Computed values

PBEsol on r2SCAN+rVV10 geometries predicts that the 10-cation-layer free-standing (110) slab of NaCl-type MgO (Fm-3m) (biaxially strained by -2%, no adsorbates) (remark: not checked against measurements) has an E_surf (mean of both faces, relative to the equally strained crystal) of 2.4 J m-2, an energy relative to the bulk rock salt (Fm-3m) phase without strain of 386.6 meV per cation, an energy of the equally strained crystal that it was cut from relative to the bulk rock salt (Fm-3m) phase without strain of 29.4 meV per cation and a vacuum-level difference ΔE_vac between the two sides (absolute value) of 0.00 eV.
rev-vdW-DF2 predicts that the transition state for diffusion of B into the Ru/Si-terminated CsCl-type RuSi(110) surface (B coverage 1.4 × 10¹⁴ cm⁻², lowest-energy adsorption site ↔ lowest-energy subsurface site no deeper than 2.15 Å) has a B height above the topmost atoms of the clean surface of -0.07 Å, a B–Si NN distance of 2.03 Å, a B–Ru NN distance of 2.03 Å and an atoms-in-molecules (AIM) charge of boron of -0.54 e.
r2SCAN meta-GGA predicts that an O atom (bonded to 2 In and 2 Zn; 3.17 Å from the defect) at an O vacancy holding one H (charge -1; as H on metal; the missing O was bonded to 2 Ga and 1 Zn; nearest metals Ga at 1.4 Å, Ga at 1.4 Å, Zn at 1.9 Å, Ga at 3.8 Å and In at 3.8 Å) in low-density a-InGaZnO4 (ρ = 5.24 g/cm³) (remark: such values missed their lab check; a learned potential made the glass; metals trap two of the electrons, and in HSE06 such forms are almost never as stable as charge +1) has a ¹⁷O quadrupolar coupling constant C_Q of 2.36 MHz and an EFG asymmetry parameter η of 0.85.
PBEsol + Boltzmann transport with a constant relaxation time gives Ti2Pd3 (Cmcm, orthorhombic) (r²SCAN geometry, cell setting with c < b < a) (remark: the same calculation in r2SCAN missed its lab check on Hall coefficients for a constant mean free path; the mean Hall coefficient's sign depends on the scattering that is assumed) an ordinary Hall coefficient for B ∥ a and ω_cτ ≪ 1 at 295 K (R_H < 0 for electrons) of 1.41 ×10⁻¹⁰ m³/C, a 295 K ordinary Hall coeff. (low field, B along b, − for electrons, + for holes) of -1.94 ×10⁻¹⁰ m³/C, an ordinary weak-field Hall coefficient at 295 K with the field along the c axis (negative for electron-like carriers) of -5.10 ×10⁻¹⁰ m³/C and a low-field ordinary Hall constant at 295 K, averaged over field directions (positive if hole-like) of -1.88 ×10⁻¹⁰ m³/C.
r2SCAN+rVV10 gives Mg:Hf0.5Zr0.5O2 in the antipolar Pbca phase, 3.12 cation% Mg, with compensating V_O on 1.56% of O sites (lattice-matched to the polar phase's (111) plane under -2% biaxial strain, own minimum-energy orientation, cation disorder from a single Zr16Hf15MgO63 SQS) an ECN(Mg) of 5.8, a mean bond length at Mg sites of 2.106 Å, an ECN(Hf) of 6.7, a mean bond length at Hf sites of 2.115 Å, an ECN(Zr) of 6.8 and a mean bond length at Zr sites of 2.136 Å.
r2SCAN+rVV10 gives HfCl4 adsorbed on a full inhibitor layer of trichloro(propyl)silane (bound by Si(nPr)Cl3 → SiC3H7Cl* + 2 Cl*; 1.3 per nm²), less one molecule per cell, on bare Ru(0001) surface (1.57 nm² surface unit cell) (remark: not checked against measurements) a molecular adsorption energy (negative if bound) of -3.00 eV.
optB88-vdW//r2SCAN+rVV10 gives the reaction [C4H10O2Si]H* + HfCl4 → [C4H10O2Si]HfCl3* + HCl at a full inhibitor layer of butyltrihydroxysilane (bound by Si(nBu)(OH)3 + H* → SiC4H11O2* + H2O; 2.8 per nm²) on amorphous SiO2 surface with an OH density of 4.1 nm⁻² (1.45 nm² surface unit cell) (remark: not checked against measurements; one patch of a glass that a learned potential made; the slab has a lower form) a saddle-point energy relative to the isolated reactants of -0.93 eV, a surface reaction barrier starting from the adsorbed state of 0.69 eV, an energy of the adsorbed products relative to the separated reactants of -1.12 eV and an overall reaction energy, separated reactants to separated products of -0.68 eV.
one-shot HSE06 on r2SCAN+rVV10 orbitals and geometries gives a vacuum-separated ZrO2 (110) slab containing 8 cation planes and constructed from the non-centrosymmetric orthorhombic structure (space group Pca2_1) (polar along c, peroxide formed by adding 3 O to each face of the 37 Å² cell) (remark: not checked against measurements; the k-mesh can miss a band edge) a mean IE of the two faces of 8.09 eV, an E_ea averaged over the two sides of 3.31 eV and a calculated energy band gap (counting any surface states) of 4.8 eV.
scalar-relativistic r2SCAN predicts that an isolated neutral Ir–Au atom pair (spin-polarized (unrestricted), lowest state found) has a net number of unpaired spins at a separation of 1.2 Å of 2, a net number of unpaired spins at a separation of 1.3 Å of 2, a net number of unpaired spins at a separation of 1.4 Å of 2, a net number of unpaired spins at a separation of 1.5 Å of 2, a net number of unpaired spins at a separation of 1.6 Å of 2 and a net number of unpaired spins at a separation of 1.8 Å of 2.
PBE0-D3(BJ)//ωB97X-D3(BJ) predicts that the gas-phase dissociation Ge(OMe)2 → Ge(OMe) + OCH3 (remark: not checked against measurements) has a bond cleavage energy at 0 K of 3.76 eV.
PBEsol on HSE06 geometries predicts that the model's 26 Al atoms bonded to four O in the amorphous Al2O3 in a stack of Al2O3 on the As-terminated GaAs(001) surface (remark: atoms' shifts narrowly missed their lab check; one small model of the interface; the frozen core made Al's shifts 12% off in test molecules) has an average initial-state Al 2p core-level shift relative to the mean binding energy inside the amorphous Al2O3 of 0.06 eV, a minimum initial-state Al 2p core-level shift relative to the mean line inside the amorphous Al2O3 of -0.93 eV and a highest initial-state contribution to the aluminum 2p binding-energy shift relative to the mean line inside the a-Al2O3 of 0.66 eV.
transition-state theory on rev-vdW-DF2//r2SCAN+rVV10 gives bis(cyclopentadienyl)dimethylhafnium adsorbed on bare W(110) surface (1.13 nm² surface unit cell) (remark: this method missed its lab check on desorption; the adsorbed molecule has a nearly broken bond) an activation energy of non-dissociative desorption at 250 °C (Arrhenius) of 3.91 eV, a log10 of the rate coefficient for molecular desorption in s⁻¹ at 150 °C of -25.4, a log10 of the rate coefficient for molecular desorption in s⁻¹ at 250 °C of -16.5, a log10 of the rate coefficient for molecular desorption in s⁻¹ at 350 °C of -10.4 and a log10 of the rate coefficient for molecular desorption in s⁻¹ at 450 °C of -6.1.
LAK on r2SCAN geometries gives an O atom (bonded to 3 In and 1 Zn; 3.32 Å from the defect) at an O vacancy (charge +2; the missing O was bonded to 2 In, 1 Ga and 1 Zn; nearest metals Zn at 2.0 Å, In at 2.2 Å, Ga at 2.3 Å, In at 2.6 Å and Zn at 3.1 Å) in amorphous oxide with a metal composition of In:Ga:Zn = 4:2:3 (remark: such values missed their lab check; a learned potential made the glass) a ¹⁷O quadrupolar coupling constant C_Q of 3.33 MHz.
DFT-LDA gives perovskite SrHfO3 with 1 Mg for Hf and 2 Ta for Hf in 8 formula units (lowest arrangement found, stress-free, space group P-1, pseudocubic axes a ≤ b ≤ c, single domain at 0 K and fixed strain) (remark: the same calculation in r2SCAN+rVV10 missed its lab check) a mean static relative permittivity of 31.1, a static dielectric constant along a of 31.7, a static dielectric tensor component ε_bb of 32.0 and a static k value in the c direction of 29.5.
HSE06-D3(BJ)//r2SCAN+rVV10 gives the reaction O-H* + MoO2Cl2 → O-MoO2Cl* + HCl (first ligand exchange) on hydroxylated wurtzite ZnO(0001), with 5.6 bridging OH per nm² (1.08 nm² cell) (remark: r2SCAN+rVV10 missed its lab check on barriers; a higher saddle may lie on the way; a more strongly bound state lies off this path; other bonds change too; the polar slab has an unscreened field) a barrier height referenced to the adsorbed state of 1.57 eV and an effective energy barrier including the desorption step (largest climb from any state to any later state) of 1.61 eV.
r2SCAN+rVV10 gives GeH4 adsorbed on amorphous Al2O3 surface with an OH density of 7.2 nm⁻² (1.11 nm² surface unit cell) (remark: includes a surface proton's move; one patch of a glass that a learned potential made; the slab has a lower form) a closest approach of the molecule's Ge to any surface O atom of 3.05 Å and a net Bader charge on the adsorbed molecule of 0.01 e.
DFT-LDA gives Mg/V co-substituted AlN in the layered hexagonal phase, kept flat, with cation-site fractions of 16.7% and 8.33%, respectively (zero stress, one Al36Mg8V4N48 special quasirandom structure (SQS)) (remark: not checked against measurements) an a lattice parameter of 3.322 Å and a lattice parameter c of 4.119 Å.
ωB97M-V//ωB97X-D3(BJ) gives the dissociation of GaH(OH)2⁺ into GaH(OH)⁺ and OH in the gas phase (remark: not checked against measurements) a dissociation energy at 0 K of 1.13 eV.
transition-state theory on optB88-vdW//r2SCAN+rVV10 gives the reaction Si-H* + Hf(MeCp)2Me2 → Si-Me* + HfH(MeCp)2Me (Hf(MeCp)2Me2 = dimethylbis(methylcyclopentadienyl)hafnium) on H/Si(100)-(2×1) at one H per dimer atom (at a gas pressure of 10 Pa, in a 1.18 nm² simulation cell) (remark: r2SCAN+rVV10 missed its lab check on sticking probabilities; crowded by its periodic images; with estimated vibrations) a base-10 logarithm of the unimolecular rate constant from the adsorbed state in s⁻¹ at 250 °C of -0.4.
detailed balance with unit sticking on rev-vdW-DF2 predicts that Si-terminated PtSi(011) slab (axes b < a < c) carrying adsorbed NH3 (remark: this method missed its lab check on binding energies) has a common logarithm of the desorption rate coefficient k_des in s⁻¹ at 200 °C of 4.2, a common logarithm of the desorption rate coefficient k_des in s⁻¹ at 300 °C of 6.2 and a common logarithm of the desorption rate coefficient k_des in s⁻¹ at 400 °C of 7.5.
transition-state theory on r2SCAN+rVV10 predicts that the reaction [CH2S]H* + RuO4 → [CH2S]ORuO2(OH)* at a full inhibitor layer of methanethiol (bound by MeSH → CH3S* + ½ H2; 6.1 per nm²) on bare Cu(111) surface (at a gas pressure of 10 Pa, in a 1.48 nm² simulation cell) (remark: not checked against measurements; the adsorbed precursor is ionized, so this holds only at about one per cell; with estimated vibrations) has a log10 of the net rate per site in s⁻¹ at 150 °C, for this reaction in the absence of competing ones of -0.7, a log10 of the net rate per site in s⁻¹ at 250 °C, for this reaction in the absence of competing ones of -0.5 and a log10 of the net rate per site in s⁻¹ at 350 °C, for this reaction in the absence of competing ones of -0.5.
DFT-LDA predicts that the polar Pca2₁ phase of Hf0.5Zr0.5O2 with 3.12 cat.% Si (σ = 0, Zr16Hf15SiO64 SQS (one configuration), homogeneous P reversal through Pbcm, O anions traversing the metal planes) (remark: the same calculation in r2SCAN+rVV10 missed its lab check; real films switch at far lower fields) has a homogeneous-switching coercive field from the path's steepest slope, forward of 22.8 MV/cm and a backward-switching intrinsic E_c, from the steepest gradient of the energy–polarization path of 19.7 MV/cm.
DD-PBE0 on r2SCAN geometries gives interstitial Rh in amorphous Si3N4 (charge q = -1, E_F − E_VBM = E_g/2, mean of the per-cell minimum-energy sites) (remark: not checked against measurements; a learned potential made the glass; the guest binds to a flaw of the glass in some cells) an E_sol (ref. free Rh atom) of -3.23 eV.
scalar-relativistic PBE0 predicts that an isolated neutral K–In atom pair (lowest state found, referenced to the free atoms) (remark: not checked against measurements) has a two-body interaction energy at 0.6 Å separation of 973.3 eV, a two-body interaction energy at 0.7 Å separation of 570.5 eV, a two-body interaction energy at 0.8 Å separation of 346.2 eV, a two-body interaction energy at 0.9 Å separation of 220.9 eV, a two-body interaction energy at 1 Å separation of 146.9 eV and a two-body interaction energy at 1.1 Å separation of 100.3 eV.